Calculated properties

the reaction Co(acac)2(g) + 16 H2O(g) → Co(s) + 10 CO2(g) + 23 H2(g) (acac: acetylacetonate) was studied in RPBE//rev-vdW-DF2 (remark: this method missed its lab check, putting depositions too far uphill), where its reaction energy (electronic) equals 7.13 eV, its reaction free energy ΔG(T = 200 °C, p$_{i}$ = 1 bar for each gas) equals -5.53 eV, its reaction free energy ΔG(T = 300 °C, p$_{i}$ = 1 bar for each gas) equals -7.30 eV and its reaction free energy ΔG(T = 400 °C, p$_{i}$ = 1 bar for each gas) equals -9.13 eV.
Within rev-vdW-DF2, adsorbed COOH on Me-amd-precovered (2.4 nm⁻²) Ru(10$\bar{1}$5) (1.69 nm² cell, Me-amd: N,N'-dimethylacetamidinate) is found to have a Bader charge on the adsorbate (net) of -0.50 e, a Δφ on adsorption of 0.16 eV and a top harmonic vibrational frequency of the adsorbed species of 3384 1/cm.